DFT results

| Formula | System | Theory | Remark | Result |
|---|---|---|---|---|
| the reactant complex of the gas-phase abstraction Cu(iPr-amd) + OH → Cu(CH3CH(CH3)NC(CH2)NCH(CH3)CH3) + H2O | doublet; iPr-amd: N,N'-diisopropylacetamidinate | ωB97X-D3(BJ) | - | entropy at 298 K and 1 bar relative to the separated reactants -138.6 J/(mol K); Cu-O distance (additional bond between the two reactants) 1.78 Å; Cu-O Mayer bond order (additional bond between the two reactants) 1.06; total Hirshfeld charge on the first reactant's atoms 0.38 e; net spin population on the first reactant's atoms 0.84 |
| the reactant complex of the gas-phase abstraction MoBr4 + H → MoBr3 + HBr | quartet | ωB97X-D3(BJ) | - | entropy at 298 K and 1 bar relative to the separated reactants -81.3 J/(mol K); Mo-H distance (additional bond between the two reactants) 1.83 Å; Mo-H Mayer bond order (additional bond between the two reactants) 0.49; total Hirshfeld charge on the first reactant's atoms -0.03 e; net spin population on the first reactant's atoms 2.73 |
| product complex of the gas-phase ligand exchange Ni(CH2CHCH2)Cp + SiH2Cl2 → NiHCp + SiHCl2CH2CHCH2 | spin-zero state | ωB97X-D3(BJ) | - | entropy at 298 K and 1 bar relative to the separated reactants -176.1 J/(mol K); total Hirshfeld charge on the first reactant's atoms 0.03 e |
| product complex of the gas-phase protolysis Ir(C2H4)2Cp + CH3OH → Ir(C2H4)2(CH3O) + CpH | spin-zero state | ωB97X-D3(BJ) | - | entropy at 298 K and 1 bar relative to the separated reactants -179.5 J/(mol K); total Hirshfeld charge on the first reactant's atoms 0.17 e |
| reactant complex of the gas-phase oxidative addition MoCp(CO)(NO) + NH3 → MoH(NH2)Cp(CO)(NO) | spin-zero state | ωB97X-D3(BJ) (ωB97X-V for some structures) | - | entropy at 298 K and 1 bar relative to the separated reactants -144.1 J/(mol K) |
| an intermediate of the gas-phase ligand exchange Ru(C2H5)Cp(CO)2 + Al(CH3)3 → Ru(CH3)Cp(CO)2 + Al(C2H5)(CH3)2 | singlet, with both the old and the new bonds | ωB97X-D3(BJ) | - | entropy at 298 K and 1 bar relative to the separated reactants -199.2 J/(mol K); Ru-Al distance (additional bond between the two reactants) 2.54 Å; Ru-Al Mayer bond order (additional bond between the two reactants) 0.32; H-Al distance (additional bond between the two reactants) 1.93 Å; H-Al Mayer bond order (additional bond between the two reactants) 0.13; total Hirshfeld charge on the first reactant's atoms 0.14 e |
| precursor complex for gas-phase conversion of HCl and SiH(NH$_2$)$_3$ into H$_2$ and SiCl(NH$_2$)$_3$ | singlet; second reactant: a molecular model of a hydride on nitride; surface modeled: silicon nitride | ωB97X-D3(BJ) | - | entropy at 298 K and 1 bar relative to the separated reactants -127.1 J/(mol K); H-N distance (additional bond between the two reactants) 1.73 Å; H-N Mayer bond order (additional bond between the two reactants) 0.12; total Hirshfeld charge on the first reactant's atoms -0.14 e |
| pre-abstraction complex for TiBr$_4$ + SiH$_3$ → TiBr$_3$ + SiH$_3$Br (gas phase) | multiplicity = 2 | ωB97X-D3(BJ) | - | entropy at 298 K and 1 bar relative to the separated reactants -97.0 J/(mol K); total Hirshfeld charge on the first reactant's atoms 0.04 e; net spin population on the first reactant's atoms 0.03 |
| intermediate minimum on the potential energy surface for the gas-phase ligand exchange CuI + Al(CH$_3$)$_3$ → Cu(CH$_3$) + Al(CH$_3$)$_2$I | S = 0, new bonds formed and old bonds not yet broken | ωB97X-D3(BJ) | - | entropy at 298 K and 1 bar relative to the separated reactants -153.6 J/(mol K); Cu-Al distance (additional bond between the two reactants) 2.37 Å; Cu-Al Mayer bond order (additional bond between the two reactants) 0.29; total Hirshfeld charge on the first reactant's atoms 0.16 e |
| initial complex formed between WOF$_4$ and CH$_3$OH in the gas phase before protolytic cleavage to WO(CH$_3$O)F$_3$ and HF | spin-zero state | ωB97X-D3(BJ) | - | entropy at 298 K and 1 bar relative to the separated reactants -145.3 J/(mol K); total Hirshfeld charge on the first reactant's atoms -0.22 e |
| IrHF$_5$···AlH$_2$F product complex formed by gas-phase ligand exchange between IrF$_6$ and AlH$_3$ | quartet spin state | ωB97X-D3(BJ) | a structure keeps a stray imaginary mode | entropy at 298 K and 1 bar relative to the separated reactants -107.4 J/(mol K); F-Al distance (shorter additional bond between the two reactants) 1.76 Å; F-Al Mayer bond order (shorter additional bond between the two reactants) 0.76; F-Al distance (longer additional bond between the two reactants) 1.88 Å; F-Al Mayer bond order (longer additional bond between the two reactants) 0.54; total Hirshfeld charge on the first reactant's atoms -0.46 e |
| the product complex of the gas-phase reaction WF6 + Si(OSiH3)3 → WF5 + SiF(OSiH3)3 | doublet; second reactant: a molecular model of an E′ centre, which is a threefold Si with an unpaired electron; surface modeled: silica | ωB97X-D3(BJ) (ωB97X-V for some structures) | - | entropy at 298 K and 1 bar relative to the separated reactants -187.4 J/(mol K) |
| reactant complex of the gas-phase oxidative addition Mo(CH2CHCH2)Cp(CO) + CH3OH → MoH(CH2CHCH2)(CH3O)Cp(CO) | spin-zero state | ωB97X-D3(BJ) | - | entropy at 298 K and 1 bar relative to the separated reactants -170.4 J/(mol K); total Hirshfeld charge on the first reactant's atoms -0.18 e |
| W(C$_2$H$_5$)F$_5$···Al(C$_2$H$_5$)$_2$F product complex formed by gas-phase ligand exchange between WF$_6$ and Al(C$_2$H$_5$)$_3$ | spin-zero state | ωB97X-D3(BJ) | - | entropy at 298 K and 1 bar relative to the separated reactants -187.0 J/(mol K); F-Al distance (additional bond between the two reactants) 1.82 Å; F-Al Mayer bond order (additional bond between the two reactants) 0.56; total Hirshfeld charge on the first reactant's atoms -0.12 e |
| intermediate minimum on the potential energy surface for the gas-phase ligand exchange RhF$_6$ + SiH$_2$Cl$_2$ → RhClF$_5$ + SiH$_2$ClF | quartet, whose only reacting bonds are the old Rh-F and the new Si-F, off the path | ωB97X-D3(BJ) | - | entropy at 298 K and 1 bar relative to the separated reactants -113.5 J/(mol K); total Hirshfeld charge on the first reactant's atoms -0.25 e; net spin population on the first reactant's atoms 2.00 |
| precursor complex for gas-phase conversion of HfCl$_4$ and HOSiH$_2$OSiH$_2$OH into Hf(OSiH$_2$OSiH$_2$OH)Cl$_3$ and HCl | singlet; second reactant: a molecular model of a pair of neighbouring silanols; surface modeled: silica | ωB97X-D3(BJ) | - | entropy at 298 K and 1 bar relative to the separated reactants -203.6 J/(mol K); Hf-O distance (additional bond between the two reactants) 2.32 Å; Hf-O Mayer bond order (additional bond between the two reactants) 0.34; total Hirshfeld charge on the first reactant's atoms -0.31 e |
| product complex of the gas-phase protolysis NiCp2 + CH3OH → Ni(CH3O)Cp + CpH | spin triplet | ωB97X-D3(BJ) | - | entropy at 298 K and 1 bar relative to the separated reactants -121.8 J/(mol K); total Hirshfeld charge on the first reactant's atoms 0.24 e; net spin population on the first reactant's atoms 1.80 |
| the product complex of the gas-phase abstraction PtF6 + CH3 → PtF5 + CH3F | doublet | ωB97X-D3(BJ) | - | entropy at 298 K and 1 bar relative to the separated reactants -113.8 J/(mol K); total Hirshfeld charge on the first reactant's atoms -0.27 e; net spin population on the first reactant's atoms 1.00 |
| reactant complex of the gas-phase protolysis Ru(EtCp)(dmpd) + HCOOH → Ru(EtCp)(HCOO) + Hdmpd | singlet; Hdmpd: 2,4-dimethyl-1,3-pentadiene, dmpd: 2,4-dimethylpentadienyl | ωB97X-D3(BJ) | - | entropy at 298 K and 1 bar relative to the separated reactants -163.1 J/(mol K); total Hirshfeld charge on the first reactant's atoms 0.08 e |
| entrance-channel complex of the gas-phase MoO$_2$Br$_2$ + c-(OSiH$_2$OSiH$_2$OSiH$_2$OSiH$_2$) → MoO$_2$(OSiH$_2$OSiH$_2$OSiH$_2$OSiH$_2$Br)Br reaction | singlet; second reactant: a molecular model of a siloxane ring of four Si; surface modeled: silica | ωB97X-D3(BJ) | - | entropy at 298 K and 1 bar relative to the separated reactants -188.6 J/(mol K); total Hirshfeld charge on the first reactant's atoms 0.08 e |
| product complex of the gas-phase oxygen transfer RhCp + N2O → RhOCp + N2 | spin triplet | ωB97X-D3(BJ) | - | entropy at 298 K and 1 bar relative to the separated reactants -126.1 J/(mol K); Rh-N distance (additional bond between the two reactants) 2.05 Å; Rh-N Mayer bond order (additional bond between the two reactants) 0.36; total Hirshfeld charge on the first reactant's atoms 0.27 e; net spin population on the first reactant's atoms 1.01 |
| reactant complex of the gas-phase reaction HfCp2Cl2 + HOSiH2OSiH2OH → Hf(OSiH2OSiH2OH)Cp2Cl + HCl | singlet; second reactant: a molecular model of a pair of neighbouring silanols; surface modeled: silica | ωB97X-D3(BJ) | - | entropy at 298 K and 1 bar relative to the separated reactants -190.8 J/(mol K); total Hirshfeld charge on the first reactant's atoms 0.12 e |
| reactant complex of the gas-phase oxidative addition RhCp(CO) + HCl → RhHCpCl(CO) | spin-zero state | ωB97X-D3(BJ) | - | entropy at 298 K and 1 bar relative to the separated reactants -130.8 J/(mol K); total Hirshfeld charge on the first reactant's atoms -0.17 e |
| the reactant complex of the gas-phase abstraction Ni(tmeda)Cl2 + SiH3 → Ni(tmeda)Cl + SiH3Cl | doublet; tmeda: tetramethylethylenediamine | ωB97X-D3(BJ) | - | entropy at 298 K and 1 bar relative to the separated reactants -169.0 J/(mol K); Ni-Si distance (additional bond between the two reactants) 2.27 Å; Ni-Si Mayer bond order (additional bond between the two reactants) 0.72; Cl-Si distance (additional bond between the two reactants) 2.86 Å; Cl-Si Mayer bond order (additional bond between the two reactants) 0.16; total Hirshfeld charge on the first reactant's atoms 0.02 e |